Computed values

[PET-OMat-S (machine-learned potential)] SiSn in Fm-3m: energy difference ΔE with respect to the Amm2 phase = 18.64 meV per atom
[MEAM (force field)] CoFe in Cmmm: energy difference ΔE with respect to the Amm2 phase = 4.19 meV per atom
[DFT-PBEsol] rubidium tantalate in R3m (remark: doubtful: it includes the strain energy of another functional's geometry): energy difference ΔE with respect to the Amm2 phase = -1.01 meV per atom
[DFT-PBEsol] Ba2SnTiO6 in Fm-3m (remark: doubtful: it includes the strain energy of another functional's geometry): energy difference ΔE with respect to the Amm2 phase = -8.76 meV per atom